Calculated properties

gaseous AuCl(PH3)⁺, doublet, cation of: chloro(phosphine)gold | ωB97X-D3(BJ) | zero-point vibrational energy (ZPVE) 0.768 eV | highest harmonic vibrational frequency 2566 cm^-1
NO* → N* + O* on Ni-terminated δ-Ni2Si(100) (b < a < c setting) | rev-vdW-DF2 (remark: this method missed its lab check) | activation energy (Ea) relative to the adsorbed reactant state 1.03 eV